First-principles data

Crystal  Symmetry  Theory  Remark  Result
B3N2P  C222  mTASK  -  hole eff. mass (directional harmonic avg.) 0.359 mₑ
Cs2InSb  Amm2  revTPSS  -  hole eff. mass (directional harmonic avg.) 0.914 mₑ
Mg3BN3  P4/mmm  GLLB-SC  doubtful  hole eff. mass (directional harmonic avg.) 1.127 mₑ
TiBaN2  P4/nmm  r2SCAN  doubtful: two programs disagree under PBEsol  hole eff. mass (directional harmonic avg.) 0.844 mₑ
Li<sub>2</sub>PbGeTe<sub>3</sub>Se  Cm, no. 8  PBEsol  -  hole eff. mass (directional harmonic avg.) 0.418 mₑ; polycrystalline shear modulus in the Voigt-Reuss-Hill approximation 10.88 GPa; Young's modulus E in the Hill approximation 27.71 GPa; maximum zone-centre phonon frequency ω<sub>max</sub> of the modelled cell 339.5 cm-1; polycrystalline Poisson's ratio ν (Hill average) 0.274; polycrystalline longitudinal sound velocity 2.481 km/s
AsOCl  P4/nmm, no. 129  SCAN+rVV10  -  hole eff. mass (directional harmonic avg.) 0.826 mₑ
BaCoAsO<sub>6</sub>  P312, no. 149  HISS  doubtful  hole eff. mass (directional harmonic avg.) 1.623 mₑ
MgIn2GeN4  I-42m  TM  -  hole eff. mass (directional harmonic avg.) 0.270 mₑ